Computed values

NbSiC$_{2}$ in P3m1, at 8 GPa | PBEsol | volume 11.7 Å³/atom